Computed values

[TPSS] Bi2O8SbV (I-4) (remark: doubtful: it includes the strain energy of another functional's geometry): energy of mixing from BiVO4 and BiSbO4 in the I41/a structure = 13.97 meV/atom